With hybrid DFT (HSE06), we obtain for a Si vacancy (V_Si) near the interface of SiO2 with the polar basal faces of 4H-SiC (z = 5.8 Å on the 4H-SiC side of interface 1 (Si-face (0001) 4H-SiC against SiO2), bonded to 4 C atoms) (remark: one site in one model; a metastable level; the defect moves or rebonds away from this site; this method missed its lab check; includes rebonding) a vertical level above valence band of 4H-SiC (charge 0 to -1) of 3.01 eV, a relaxation energy after the vertical transition (charge 0 to -1) of 0.54 eV, a vertical level above valence band of 4H-SiC (charge -1 to 0) of 1.22 eV, a relaxation energy after the vertical transition (charge -1 to 0) of 1.25 eV and a mass-weighted displacement ΔQ between the charge states (0/-1) of 10.9 amu^½ Å.